a-In-Ga-O (cation ratio In:Ga = 1:5), O atom (bonded to 3 Ga; 2.76 Å from the defect) at interstitial H (charge -1; as H on metal; nearest metals Ga at 1.5 Å, Ga at 2.7 Å, Ga at 2.9 Å, In at 3.2 Å and Ga at 3.3 Å); r2SCAN meta-GGA (remark: such values missed their lab check; a learned potential made the glass; usually not the lowest form at this charge; includes a lasting rearrangement of the glass); ¹⁷O quadrupole coupling C_Q (eQV_zz/h): 5.96 MHz; η (EFG): 0.21